Calculated properties

compound; case; method; remark; result
gas-phase dissociative electron attachment e⁻ + CoCp(PH3) → CoCp⁻ + PH3; -; ωB97M-V//ωB97X-D3(BJ); "not checked against measurements; a structure keeps a stray imaginary mode"; thermochemical reaction threshold ΔE(0 K) 0.77 eV
molecularly adsorbed cyclohexa-1,3-diene on nickel (111); chd: 1,3-cyclohexadiene; r2SCAN+rVV10//rev-vdW-DF2; the same calculation in rev-vdW-DF2 missed its lab check on binding energies; "adsorption free energy in the harmonic approximation at 200 °C and 10 Pa -0.66 eV; adsorption free energy in the harmonic approximation at 300 °C and 10 Pa -0.38 eV; adsorption free energy in the harmonic approximation at 400 °C and 10 Pa -0.11 eV"